Within DFT-PBEsol, a neutral Ni vacancy in Ni3RuSi8 (Pm-3m) (24-atom cell, from the pure elements) is found to have a ΔE_f of 2.46 eV.
YInSc2Al2N6 (C2) was studied in DFT-r2SCAN, where its hole effective mass m_h* harmonically averaged over directions equals 0.470 m_e.
The (111) surface of L12 AuAg3 (Pm-3m) (7.0 Å film) was studied in LDA (VWN) (remark: doubtful: it includes the strain energy of another functional's geometry), where its surface energy equals 1.24 J m⁻².
Within DFT-PBE, Ta3W2Cr3N4 (P4mm) is found to have a N(E) within ~0.4 eV of E_F of 0.383 states/eV per atom.
ordered Hf0.5Zr0.5O2 (C2/m) was studied in DFT-PBE, where its lattice parameter along the a axis equals 11.44 Å, its lattice parameter b equals 4.025 Å, its c equals 8.050 Å, its density ρ equals 6.391 g/cm³, its average nearest-neighbor distance ⟨d_NN⟩ equals 2.077 Å and its angle β between the conventional lattice vectors a and c equals 110.6 °.
InGa2Sb3 (I-4m2) was studied in DFT (LDA) (remark: without LO-TO splitting), where its highest Γ-point phonon frequency equals 213 1/cm.
Within DFT-r2SCAN, As_Sb× (site 2 of 4) in ordered Ga0.125Al0.875As0.5Sb0.5 (P1) (supercell size: 32 atoms, reference: pure elements) is found to have a ΔE_f of -0.71 eV.
Va_Ga× in ordered Ga0.5Al1.5O3 (R3) (supercell size: 40 atoms, reference: pure elements) was studied in DFT-PBEsol (remark: doubtful: it includes the strain energy of another functional's geometry), where its ΔE_f equals 9.02 eV.